Zr3TiN4 [I4/mmm], Hf_Zr (site 1 of 2), doped with 16.7% hafnium by rev-vdW-DF2 => N(E) within ~0.4 eV of EF 0.385 states/eV per atom
V2Ru3Ir3 [P-6m2], Ir_V^{0} (site 2 of 2), cell size N_atoms = 24 by r²SCAN => N(E) within ~0.4 eV of EF 0.759 states/eV per atom
MoAl5 [P6322], Sb substituting for Mo, 1 in 8 by r²SCAN => N(E) within ~0.4 eV of EF 0.308 states/eV per atom
Cu12GaGe3 [Fmm2] by r²SCAN => N(E) within ~0.4 eV of EF 0.271 states/eV per atom
ZrNb3C3 [R3m], Hf_Zr, 1/4 substitution by vdW-DF-C09 => N(E) within ~0.4 eV of EF 0.558 states/eV per atom
La2AgCu4Ge3 [P-4m2], V_Ge^{0} (5-fold site), cell size N_atoms = 30 by PBEsol => N(E) within ~0.4 eV of EF 0.439 states/eV per atom
Mo2PtC [P-3m1], N_C, 1/9 substitution by r²SCAN+SOC => N(E) within ~0.4 eV of EF 0.667 states/eV per atom
Mn3Fe3Ni [R3m], neutral Fe vacancy (next to 6 Fe, 5 Mn and 3 Ni), 28-atom cell by PBEsol (remark: doubtful) => N(E) within ~0.4 eV of EF 1.258 states/eV per atom, electron spin polarization in an energy window around EF 10.36 %, total spin moment per cell 36.13 Bohr magnetons, maximum local spin moment 2.465 Bohr magnetons